First-principles data

Compound & System & Functional & Remark & E$_{b}$ (positive = bound) vs. 2 isolated interstitial F atoms 5.1 Å into a-InGaZnO$_{4}$, E$_{F}$ at the VBM of a-InGaZnO$_{4}$ [eV] \\
\hline
missing O atom with 2 F atoms added, near the boundary of amorphous SiO$_{2}$ on amorphous InGaZnO$_{4}$ & 1.3 Å into the a-InGaZnO$_{4}$ from interface 1 & DFT (r2SCAN) & one site in one model; a lower structure may be missing; its depth differs with its charge; not checked against measurements & 2.12 \\